First-principles data

BEEF-vdW predicts that the cubic AuSb(110) surface (Fm-3m) (6.0 Å slab) has an average DOS within approximately ±0.2 eV of the Fermi level of 0.575 states/eV per atom. GGA-PBEsol gives the tetragonal FeNi5(101) surface (P4/mmm) (11.9 Å slab) an average DOS within approximately ±0.2 eV of the Fermi level of 1.334 states/eV per atom, a degree of spin polarisation around E_F of -73.70 % and a max. atomic spin moment m_s of 2.808 μ_B. GGA-PBEsol gives the tetragonal MgMn2Rh3(101) surface (P4/mmm) (11.4 Å slab) an average DOS within approximately ±0.2 eV of the Fermi level of 0.858 states/eV per atom, a degree of spin polarisation around E_F of 53.34 % and a max. atomic spin moment m_s of 3.925 μ_B. r2SCAN+SOC gives the rhombohedral LaIrAs2(11-20) surface (R-3m) (8.1 Å slab) (remark: doubtful) an average DOS within approximately ±0.2 eV of the Fermi level of 0.376 states/eV per atom. WC gives the tetragonal LaCuIn3(100) surface (I4mm) (9.0 Å slab) (remark: doubtful) an average DOS within approximately ±0.2 eV of the Fermi level of 0.647 states/eV per atom. r2SCAN+SOC predicts that the orthorhombic Mg3ZnGa4(100) surface (Immm) (6.0 Å slab) has an average DOS within approximately ±0.2 eV of the Fermi level of 0.366 states/eV per atom. HISS gives the rhombohedral Au4InGa2(10-11) surface (R-3m) (3.6 Å slab) an average DOS within approximately ±0.2 eV of the Fermi level of 0.252 states/eV per atom. r²SCAN predicts that the orthorhombic In2Al(010) surface (Fddd) (4.8 Å slab) has an average DOS within approximately ±0.2 eV of the Fermi level of 0.557 states/eV per atom.